triclinic Pt10PbGe [No. 2] | MACE-MPA-0 (machine-learned potential) (remark: without LO-TO splitting) | highest phonon wavenumber at q = 0 (without LO–TO splitting) 214 1/cm
A15 Mo3Ir, +1% uniaxial strain along [111] | HSE06 hybrid DFT (remark: without LO-TO splitting) | highest phonon wavenumber at q = 0 (without LO–TO splitting) 214 1/cm